When CuZr₂MoN₄ (Cmc2₁) is calculated with r²SCAN, the net moment is 0.0 μB/atom.